Cr$_{3}$MnRh$_{4}$ [I4/mmm] by DFT-r2SCAN -> formation energy -0.23 eV/atom
AgPdSe$_{2}$ [R-3m] by DFT-r2SCAN -> nearest neighbours (Pd–Se) 2.58 Å, nearest neighbours (Ag–Se) 2.82 Å
YMn2O6 [P-31m, no. 162] by r²SCAN+U -> computed band gap 0.00 eV
Ba$_{2}$Sc$_{2}$Bi$_{2}$As [I4/mmm] by r²SCAN+rVV10 -> resistivity times mean free path along worst axis 62.9 ×10⁻¹⁶ Ω m²